Computed values

Within HSE, lithium tantalum oxide (LiTa7O12) in P-31m, trigonal is found to have a calculated electronic band gap of 0.57 eV.
Within DD-RSH-CAM with spin-orbit coupling, CaH10Rb2Si2Zn2 in P-1, triclinic is found to have a calculated bandgap difference (lowest direct − fundamental, DD-RSH-CAM) of 0.09 eV.
Within HSE, potassium molybdenum oxide (K6Mo2O9) in P-3m1, trigonal is found to have a calculated electronic band gap of 2.83 eV.
Within r²SCAN, zirconium tantalum tungsten carbide (ZrTaWC3) in C2/m, monoclinic is found to have a V/N of 11.4 Å³/atom.